| Compound | Symmetry | Case | Method | Remark | Total energy with respect to the P4/mmm structure [meV atom⁻¹] |
|---|---|---|---|---|---|
| ordered Ba<sub>0.5</sub>Sr<sub>0.5</sub>TiO<sub>3</sub> | Fm-3m | - | DFT-PBE | - | 6.61 |
| NiPd | Pm-3m | - | PET-OMat-S (machine-learned potential) | - | 40.88 |
| LiInO2 | P4/mmm | started as P4mm | TPSS | doubtful: it includes the strain energy of another functional's geometry | -0.20 |
| ordered PbZr<sub>0.5</sub>Ti<sub>0.5</sub>O<sub>3</sub> | R3m | - | DFT-PBE | - | -34.42 |
| ordered SrZr<sub>0.5</sub>Ti<sub>0.5</sub>O<sub>3</sub> | Pmm2 | - | rigid-ion Morse (force field) | - | 0.00 |
| FeNi | Pm-3m | - | EAM (force field) | - | 57.76 |
| ordered Sr<sub>0.5</sub>Ca<sub>0.5</sub>ZrO<sub>3</sub> | Imm2 | - | DFT-PBEsol | doubtful: it includes the strain energy of another functional's geometry | -102.8 |
| O<sub>6</sub>Pb<sub>2</sub>SnZr | P4mm | - | DFT (LDA) | doubtful: it includes the strain energy of another functional's geometry | -32.90 |
| Pb2SnHfO6 | P4mm | - | DFT-PBE | doubtful: it includes the strain energy of another functional's geometry | -24.73 |
| NbO<sub>4</sub>Ti | Cmmm | - | MACE-MPA-0 (machine-learned potential) | - | -189.2 |
| ordered BaZr<sub>0.5</sub>Ti<sub>0.5</sub>O<sub>3</sub> | Fm-3m | - | DFT-r2SCAN | doubtful: it includes the strain energy of another functional's geometry | -17.57 |
| BaP<sub>2</sub>Pd<sub>2</sub> | I4/mmm | initial symmetry C2/m | DFT-r2SCAN | - | 45.68 |
| NaBiS2 | R-3m | - | DFT-r2SCAN | doubtful: it includes the strain energy of another functional's geometry | -94.58 |
| rock-salt indium arsenide | Fm-3m | - | GFN1-xTB (tight binding) | - | -453.5 |
| ordered W<sub>0.5</sub>Mo<sub>0.5</sub> | R-3m | - | MACE-MPA-0 (machine-learned potential) | - | 391.7 |
| NiCu | Pm-3m | - | MEAM (force field) | - | 134.6 |
| NaBiTe2 | Fdd2 | - | LAK | doubtful: it includes the strain energy of another functional's geometry | -118.2 |
| Ce<sub>3</sub>O<sub>8</sub>Zr | C2/c | - | PBE+U | - | -19.69 |
| BiSb | P4/mmm | started as Pm | WC | doubtful: it includes the strain energy of another functional's geometry | 0.01 |
| NaBiTi2O6 | C2/m | - | PBE+U | doubtful: it includes the strain energy of another functional's geometry | 33.96 |
| cubic O<sub>6</sub>Pb<sub>2</sub>ScTa | Fm-3m | - | DFT-r2SCAN | - | -27.72 |
| iron disilicide | P6/mmm | - | PET-OMat-S (machine-learned potential) | - | 636.7 |
| HfZrO4 | I41/a | - | MACE-MPA-0 (machine-learned potential) | - | -32.56 |
| ordered Ca<sub>0.5</sub>Ba<sub>0.5</sub>ZrO<sub>3</sub> | Amm2 | - | DFT-PBE | - | -28.81 |